We ran HSE06-D3(BJ)//r²SCAN+rVV10 on the reaction Hf* + F* + Sn(acac)2(g) → Hf(acac)* + SnF(acac)(g) at a top Hf atom (originally bonded to 6 F; already out on the surface, 6.3 Å from its lattice site) on fluorinated monoclinic HfO2(-111), with 18.3 F per nm² (in a rebuilt form of the surface, 1.31 nm² cell) (remark: not checked against measurements; the surface has many rebuilt forms, and lower ones may exist; the surface is metastable, as it has a lower form) and found that its reaction energy of the ligand's uptake is -1.30 eV. We ran rev-vdW-DF2//r²SCAN+rVV10 on the reaction Hf(CH3)* + F* + CH4(g) → Hf(CH3)2* + HF(g) at a top Hf atom (originally bonded to 6 F) on (-111) HfF4 surface (surface unit cell of 1.78 nm²) (remark: not checked against measurements) and found that its reaction energy of the ligand's uptake is 2.43 eV. We ran rev-vdW-DF2//r²SCAN+rVV10 on the reaction Al* + F* + Hdmae(g) → Al(dmae)* + HF(g) (dmae = 2-dimethylaminoethoxide) at the added Al atom (originally bonded to 5 F) on α-AlF3(01-12) with one extra AlF3 formula unit (surface unit cell of 1.92 nm²) (remark: not checked against measurements) and found that its reaction energy of the ligand's uptake is -0.95 eV. We ran HSE06-D3(BJ)//r²SCAN+rVV10 on the reaction Sn(C2H5)3* + F* + Zn(C2H5)2(g) → Sn(C2H5)4* + ZnF(C2H5)(g) at a top Sn atom (originally bonded to 6 F) on (001) SnF4 surface (surface unit cell of 1.65 nm²) (remark: not checked against measurements; a ligand is more a radical than an anion; a state is an ion pair, not a neutral adsorbed molecule; a state may be metastable; its electronic state is in doubt) and found that its reaction energy of the ligand's uptake is 2.02 eV. When the reaction AlCl3* + TMEDA(g) → AlCl3(TMEDA)* (TMEDA = tetramethylethylenediamine) at a top Al atom (originally bonded to 3 O) on bare (0001) surface of α-Al2O3 (surface unit cell of 1.37 nm²) is calculated with RPBE//r²SCAN+rVV10 (remark: not checked against measurements; a state may be metastable), the reaction energy of the ligand's uptake is 1.72 eV. We ran ωB97M-V//r²SCAN+rVV10 on the reaction Sr(CF3COO)* + F* + CF3COOH(g) → Sr(CF3COO)2* + HF(g) at a top Sr atom (originally bonded to 7 F) on (111) SrF2 surface (surface unit cell of 1.29 nm²) (remark: not checked against measurements) and found that its reaction energy of the ligand's uptake is -0.20 eV. When the reaction Y(NMe2)2* + F* + Ga(NMe2)3(g) → Y(NMe2)3* + GaF(NMe2)2(g) at a top Y atom (originally bonded to 3 O and 3 F) on F-terminated bixbyite Y2O3(111) (3.1 F nm⁻²) (surface unit cell of 1.94 nm²) is calculated with rev-vdW-DF2//r²SCAN+rVV10 (remark: not checked against measurements; a state may be metastable), the reaction energy of the ligand's uptake is 1.62 eV. When the reaction Ga* + THF(g) → Ga(THF)* at a top Ga atom (originally bonded to 5 F) on GaF3(01-12) at its fivefold site (2.01 nm² cell) is calculated with ωB97M-V//r²SCAN+rVV10 (remark: not checked against measurements), the reaction energy of the ligand's uptake is -1.95 eV. When the reaction Cu* + en(g) → Cu(en)* (en = ethylenediamine) at a top Cu atom (originally bonded to 3 Cl) on CuCl(110) (1.60 nm² cell) is calculated with r²SCAN+rVV10 (remark: not checked against measurements; the whole slab distorted, so it may not be the real surface), the reaction energy of the ligand's uptake is -1.76 eV. We ran HSE06-D3(BJ)//r²SCAN+rVV10 on the reaction Zr* + CH3CN(g) → Zr(CH3CN)* at the added Zr atom (originally bonded to 6 F) on β-ZrF4(100) with one additional formula unit of ZrF4 (surface unit cell of 1.54 nm²) (remark: not checked against measurements) and found that its reaction energy of the ligand's uptake is -1.49 eV. When the reaction Ti* + F* + H2(g) → TiH* + HF(g) at a top Ti atom (originally bonded to 4 O and 2 F) on fluorinated anatase TiO2(101) at 10.3 F/nm² (surface unit cell of 1.16 nm²) is calculated with RPBE//r²SCAN+rVV10 (remark: not checked against measurements; a state may be metastable), the reaction energy of the ligand's uptake is 1.53 eV. When the reaction In(dmae)* + F* + Hdmae(g) → In(dmae)2* + HF(g) (dmae = 2-dimethylaminoethoxide) at a top In atom (originally bonded to 6 F) on InF3(01-12) (1.17 nm² cell) is calculated with RPBE//r²SCAN+rVV10 (remark: not checked against measurements), the reaction energy of the ligand's uptake is 0.88 eV. When the reaction CoCl2(py)* + pyridine(g) → CoCl2(py)2* (py = pyridine) at a top Co atom (originally bonded to 5 O) on adsorbate-free CoO(100) (surface unit cell of 1.42 nm²) is calculated with r²SCAN+rVV10 (remark: not checked against measurements; a state may be metastable), the reaction energy of the ligand's uptake is -0.61 eV. We ran rev-vdW-DF2//r²SCAN+rVV10 on the reaction Ca* + F* + HI(g) → CaI* + HF(g) at a top Ca atom (originally bonded to 7 F) on (111) CaF2 surface (surface unit cell of 1.52 nm²) (remark: not checked against measurements) and found that its reaction energy of the ligand's uptake is -0.05 eV. We ran HSE06-D3(BJ)//r²SCAN+rVV10 on the reaction Ga(Me2amd)* + F* + H(Me2amd)(g) → Ga(Me2amd)2* + HF(g) (Me2amd = N,N'-dimethylacetamidinate) at a top Ga atom (originally bonded to 3 N and 3 F) on GaN(0001), with three F for every four top Ga atoms (1.40 nm² cell) (remark: not checked against measurements; a state may be metastable; the polar slab has an unscreened field) and found that its reaction energy of the ligand's uptake is 2.68 eV. We ran RPBE//r²SCAN+rVV10 on the reaction CdI* + F* + SiI4(g) → CdI2* + SiFI3(g) at a top Cd atom (originally bonded to 7 F) on (111) CdF2 surface (surface unit cell of 1.50 nm²) (remark: not checked against measurements; a state may be metastable) and found that its reaction energy of the ligand's uptake is -1.18 eV.